DFT results

NiVF₆ (No. 148) | DFT-r2SCAN (remark: not the ground state; doubtful: the run may have ended in a false, metastable or unconverged electronic or spin state) | DOS near E_F (about ±0.2 eV): 0.635 states/eV per atom | spin polarisation near the Fermi level: 100 %
TaNb (Fd-3m) | r²SCAN+rVV10 | atomic volume: 18 Å3/atom
ZrSe (No. 129), on the lattice of ZrS | DFT-r2SCAN | lowest ω_opt(Γ) (< 0 if imaginary): -51.45 cm-1
Li4AgI5 (R3m) | TASK | harmonic average of the effective mass of holes over crystal directions: 0.855 m0